## uncovered (0001) face of ruthenium, F atom (bonded to 3 Ru of the surface; one of 3 alike) of the adsorbed product of the step WF4* → WF3* + F* (earlier: WF6 dissociates at its bond to F, then the fragment gives F to the face), areal coverage of 0.99 per square nanometer
RPBE ΔSCF on r2SCAN+rVV10 geometries results
remark: its lab check passed, but had no case like this; the product may have lower forms
F 1s core-level binding energy relative to EF (calibrated against one experimental peak): 683.19 eV

## the reaction WO2Cl* → WO2* + Cl* on Si-terminated tetragonal WSi2(112)
harmonic transition-state theory on RPBE//rev-vdW-DF2 results
remark: the surface itself rearranges; the saddle has no imaginary mode on a rigid slab
log10 of the reverse rate coefficient in s⁻¹ per surface site at 300 °C, for unit coverages of the reacting species: 6.7

## TiO₂:W,N (rutile, 1 W_Ti + 2 N_O in 8 f.u.), T = 0 K, single domain, strain fixed at the zero-stress geometry, most favorable configuration found, SG Cm, ideal rutile cell axes, a ≤ b
LDA results
remark: the same calculation in r2SCAN+rVV10 missed its lab check; the cell is polar, so this may be a frozen ferroelectric's response; undoped rutile TiO2 comes out much too soft
smallest principal static dielectric constant εs,min: 154
second-largest principal static dielectric constant: 204
static relative permittivity εr (maximum principal value): 294

## reaction cyclo[C(CH2CH3)CH2CH2CHCH]* → EtCpH* + H* on Ni-terminated δ-Ni2Si(100) (axes b < a < c), EtCpH: 1-ethylcyclopentadiene
rev-vdW-DF2 results
transition-state C–H bond length for the bond being broken: 1.49 Å
modulus of the imaginary harmonic frequency of the transition structure on a rigid slab: 663 cm^-1
net QTAIM charge on the adsorbate in the transition state: -0.22 e
zero-point energy correction to the forward activation energy: -0.13 eV

## wurtzite GaN (P6₃mc), sodium dopant on a gallium site (Na_Ga), charge 0, spin 1, about Cs symmetry, nucleus: Ga with 4 N at 1.87 to 1.98 Å, 3.96 Å from the atom with the most spin
PBEsol on HSE06 geometries results
CQ(⁶⁹Ga): -16.8 MHz
local spin population from Voronoi analysis: -0.001 electrons

## gas-phase dissociation SiMe2(tBu)⁻ → SiMe(tBu)⁻ + CH3
ωB97M-V//ωB97X-D3(BJ) results
remark: not checked against measurements
dissociation energy D_0: 3.17 eV

## the aqueous cleavage of the Ge-F bond of [GeF4-F]⁻ by OH⁻, 3 further explicit waters, etchant at 1 mol/L, associative path
LC-ωPBE-D3(BJ)/SMD//B3LYP-D4 results
remark: this method missed its lab check; continuum solvation is poor at so high a charge
Gibbs free energy barrier at 25 °C (largest rise from the reactants or any preceding minimum): 59.4 kJ/mol
log10 of the per-bond transition state theory rate in s⁻¹ at 25 °C in 1 M etchant: 2.4

## bare RuAl(110), F atom (bonded to C; one of 6 alike) of intact adsorbed hexafluoroacetylacetone (enol), coverage 1.00 per nm²
PBEsol ΔSCF on r2SCAN+rVV10 geometries results
remark: not checked against measurements
core-level F 1s binding-energy shift (relative to F bonded to C in gaseous Hhfac, 1.32 Å from its heavy neighbour, after adding the adsorbate-free surface's work function): -2.16 eV

## w-GaN:La with La at 33.3% of cation sites, (0001) thin film under -1% biaxial strain, one quasirandom Ga₃₂La₁₆N₄₈ supercell
r2SCAN+rVV10 results
mean Z*⊥(Ga), perpendicular to c: 2.71 e
average Born effective charge of Ga along the c axis: 2.83 e
mean Z*⊥(La), perpendicular to c: 3.92 e
average Born effective charge of La along the c axis: 4.03 e
mean Z*⊥(N), perpendicular to c: -3.11 e
average Born effective charge of N along the c axis: -3.23 e

## amorphous In-Ga oxide (In:Ga = 1:2), In atom (bonded to 5 O; 3.84 Å from the defect) at an O vacancy (charge 0; the missing O was bonded to 1 In and 2 Ga; nearest metals Ga at 1.4 Å, Ga at 2.0 Å, In at 2.1 Å, Ga at 3.4 Å and Ga at 3.4 Å)
r2SCAN results
remark: not checked against measurements; a learned potential made the glass; with the core hole its sign may differ
initial-state In 1s core-level shift (CLS) from the mean In binding energy in the defect-free film: -0.51 eV
defect-induced initial-state shift in the In 1s binding energy of the same atom: -0.09 eV

## gas-phase reaction SeCl(NHtBu) → SeCl + NHtBu
a collision-limit estimate on ωB97M(2)//PBE0-D3(BJ) results
remark: not checked against measurements
common logarithm of an upper bound on the high-pressure-limit rate constant in s⁻¹ at 200 °C: -9.8
common logarithm of an upper bound on the high-pressure-limit rate constant in s⁻¹ at 300 °C: -4.9
common logarithm of an upper bound on the high-pressure-limit rate constant in s⁻¹ at 400 °C: -1.4

## a-SiO₂ terminated by OH at an areal density of 4.1 nm⁻², band of the bend of OH bonded to Si (the 3rd highest in wavenumber of 3 such; one mode per cell) at the reacting site after the step O-H* + Hf(NEtMe)4 → O-Hf(NEtMe)3* + HNEtMe, cell covering 1.5 square nanometres
rev-vdW-DF2 results
remark: not checked against measurements; one small patch, and a learned potential made the glass; the product may have lower forms
IR intensity per cell with the field normal to the surface: 10 km/mol

## reaction TaF(NH₂)(g) + e⁻ → Ta(NH₂)⁻(g) + F(g)
B2GP-PLYP-D3(BJ)//ωB97X-D3(BJ) results
remark: not checked against measurements; a ground state's spin is unsure; spin-contaminated
thermochemical threshold Eth(0 K): 6.41 eV

## a-InGaO (In:Ga = 1:5), O atom (bonded to 3 Ga; 2.55 Å from the defect) at interstitial H (charge +1; as a hydroxyl; nearest metals Ga at 2.5 Å, Ga at 2.5 Å, Ga at 2.7 Å, Ga at 2.8 Å and Ga at 3.1 Å)
HSE06 on r2SCAN geometries results
remark: such values missed their lab check; a learned potential made the glass
NQCC C_Q for ¹⁷O: 5.22 MHz

## amorphous In-Ga-Zn-O (In:Ga:Zn = 10:1:1), O atom (bonded to 4 In at 2.14 to 2.40 Å), quenched structure 2, no defects
r2SCAN results
remark: such values missed their lab check; a learned potential made the glass
NQCC C_Q for ¹⁷O: 3.70 MHz
quadrupolar asymmetry: 0.52

## dissociation of adsorbed CH₂ into adsorbed CH and H on W(110)
harmonic transition-state theory on r2SCAN+rVV10//rev-vdW-DF2 results
remark: the same calculation in rev-vdW-DF2 missed its lab check on barriers
log10(kf/s⁻¹) at 200 °C: 12.8
log10(kf/s⁻¹) at 300 °C: 12.9
log10(kf/s⁻¹) at 400 °C: 12.9
log10 of the reverse rate coefficient in s⁻¹ per surface site at 300 °C, for unit coverages of the reacting species: 3.0

## pristine TiN(100), C atom (bonded to 3 H and S) of intact adsorbed MeSO3H, areal coverage of 0.86 per square nanometer
r2SCAN+rVV10 results
remark: at best metastable, as a reacted form is lower
interatomic distance between bonded C and H atoms: 1.09 Å
interatomic distance between bonded C and S atoms: 1.75 Å
vertical offset Δz from the highest non-H atom of the pre-adsorption surface: 3.4 Å

## aqueous Si-N scission with OH⁻ as the etching species (Si(OH)₃-NHCH₃ cluster for SiCN), 3 additional explicit water molecules, 1 M etchant, associative mechanism
DLPNO-CCSD(T)/CBS//B3LYP-D4 plus ωB97M-V/SMD solvation results
remark: this method missed its lab check; ωB97M-V's Si-N barriers are far below those from measured etch rates
Gibbs free energy barrier at 25 °C (largest rise from the reactants or any preceding minimum): 49.5 kJ/mol
log10 of the per-bond transition state theory rate in s⁻¹ at 25 °C in 1 M etchant: 4.1

## the aqueous oxidation of the Si-Ge bond of SiH2(OH)-Ge(SiH3)3 (a cluster model of SiGe) by H2O2, 3 further explicit waters, etchant at 1 mol/L, multistep oxidation
ωB97M-V/SMD//B3LYP-D4 results
remark: this method missed its lab check
electronic energy of the exit-channel complex relative to the separated-reactant asymptote: -479.6 kJ/mol

## the gas-phase reaction CH3CH2CHCH2 → CH2CHCH2 + CH3
RPBE//PBE0-D3(BJ) results
heat of reaction, ΔH, at 298 K: 268.7 kJ/mol

## single Ru adatom on Cu(100) with 0.25 ML Ga substituted into the top layer
transition-state theory on RPBE with r2SCAN+rVV10's prefactor results
remark: not checked against measurements; the added element's arrangement is assumed
per-path rate constant for hopping in the lowest-barrier direction at 25 °C: 0.0075 s⁻¹
per-path rate constant for hopping in the lowest-barrier direction at 100 °C: 6.7 s⁻¹
per-path rate constant for hopping in the lowest-barrier direction at 250 °C: 15000 s⁻¹
per-path rate constant for hopping in the lowest-barrier direction at 400 °C: 1.1e+06 s⁻¹

## Hf adatom defect on a suspended 1T-SnS₂ monolayer
dielectric-dependent range-separated hybrid r2SCAN results
remark: depends on the cell's size; the same atoms are lower as another defect; such values missed their lab check
transition level ε(+1/0) measured from the VBM: 2.52 eV
transition level ε(+1/0) measured down from the CBM: 1.07 eV
CTL (+1/0) w.r.t. vacuum: -5.51 eV
transition level ε(0/-1) measured from the VBM: 2.77 eV
transition level ε(0/-1) measured down from the CBM: 0.81 eV
CTL (0/-1) w.r.t. vacuum: -5.25 eV

## acid–base equilibrium [Pb(NH₃)₂(H₂O)₂]²⁺ ⇌ H⁺ + [Pb(NH₃)₂(OH)(H₂O)]⁺ in aqueous medium
PBE0-D3(BJ)/SMD//B3LYP-D4 with no outer waters and a literature proton hydration energy results
remark: the same calculation in ωB97M-V/SMD missed its lab check; the method's mean absolute error on like measurements is 4.1 log units
−log₁₀ Ka (T = 25 °C): 9.4

## Ir (fcc) sigma-3 (112)[11̄0] symmetric tilt grain boundary containing C, solute coverage of one atom per 0.72 nm²
RPBE results
remark: only its sign in r2SCAN was checked against measurements
ΔW_sep per solute atom (Rice-Wang), solute at the most stable site of either fracture surface, negative for embrittlement: -1.40 eV

## NiSi (Pnma), Mn on Ni's site, rich limits set by the pure elements or spontaneous vacancies, ignoring other compounds
PBEsol on r2SCAN geometries results
remark: not checked against measurements
heat of solution of bulk manganese at the Ni-rich limit: 0.50 eV
heat of solution of bulk manganese at the Si-rich limit: -0.68 eV

## a-InGaZnO₄ at a low density of 5.24 g/cm³, O atom (bonded to 1 In and 2 Ga at 1.87 to 2.20 Å), quenched structure 5, no defects
r2SCAN results
remark: such values missed their lab check; a learned potential made the glass
NQCC C_Q for ¹⁷O: 6.68 MHz
quadrupolar asymmetry: 0.53

## decomposition of surface-bound SiH₂CH₃ to surface-bound CH₃ and SiH₂ on silicon-terminated CoSi₂(111)
harmonic transition-state theory on r2SCAN+rVV10//rev-vdW-DF2 results
remark: the same calculation in rev-vdW-DF2 missed its lab check on barriers
log10(kf/s⁻¹) at 200 °C: 5.5
log10(kf/s⁻¹) at 300 °C: 6.6
log10(kf/s⁻¹) at 400 °C: 7.4
log10 of the reverse rate coefficient in s⁻¹ per surface site at 300 °C, for unit coverages of the reacting species: 5.0

## gaseous WOCl2, name: dichlorooxotungsten
CCSD(T)//ωB97X-D3(BJ) results
remark: not checked against measurements
vertical electron detachment energy of the anion: 2.09 eV

## H_i near the Si₃N₄/GaN interfaces (polar faces of GaN), interface 2: Si₃N₄ on N-face GaN(0001̄), distance into amorphous Si₃N₄: 1.8 Å, coordination at charge +1: 1 N, at charge -1: 1 Si
r2SCAN results
remark: one site in one model; a metastable level in HSE06; the H stays a proton, with its electrons on the stack's own atoms; its depth differs with its charge; the same calculation in HSE06 missed its lab check
0/-1 trap level above the GaN valence band edge: 2.30 eV

## clean (110) facet of Mo, bis(diethylamino)silane adsorbed on a full inhibitor layer of (dimethylamino)trimethylsilane (bound by SiMe3(NMe2) → SiC5H14N* + ½ H2; 2.0 per nm²), less one molecule per cell,, 1.54 nm² surface unit cell, gas-phase pressure of 10 Pa
transition-state theory on r2SCAN+rVV10 results
remark: not checked against measurements; with estimated vibrations
log10(equilibrium coverage) of the molecularly adsorbed species at 250 °C, as a fraction of sites and with reactions neglected: 0.0

## ordered Hf₀.₅Zr₀.₅O₂ (Pc), tungsten dopant on a hafnium site complexed with a nitrogen dopant on an oxygen site (W_Hf–N_O), polar orthorhombic polymorph, (001) planes occupied alternately by hafnium and zirconium, defect of net charge +1 at the oxygen position 2.04 to 2.13 Å from 2 Hf and 2.17 Å from 1 Zr
r2SCAN results
remark: such values missed their lab check
initial-state O 1s core-level binding energy shift relative to the pristine crystal for an atom 2.2 Å from the defect center: 0.53 eV
initial-state ΔEB(O 1s), defective minus perfect crystal, for a single atom 2.3 Å from the defect centre (lower signed value of 2 site types there): 0.23 eV
initial-state chemical shift of the oxygen 1s binding energy, referenced to the perfect lattice, for the atom with the higher value of 2 distinct kinds lying 2.3 Å from the centre of the defect: 0.74 eV
initial-state O 1s core-level binding energy shift relative to the pristine crystal for an atom 2.5 Å from the defect center: 0.59 eV
initial-state O 1s core-level binding energy shift relative to the pristine crystal for an atom 2.6 Å from the defect center: 0.64 eV
initial-state O 1s core-level binding energy shift relative to the pristine crystal for an atom 2.9 Å from the defect center: 0.10 eV

## wurtzite AlN with Hf on 6.25% of the cation sites and compensating vacancies on 2.08% of the cation sites, (0001) film at +2% biaxial strain, one quasi-random Al44Hf3N48 cell
PBEsol results
remark: the same calculation in r2SCAN+rVV10 missed its lab check
kt2 (electromechanical coupling): 19.0 %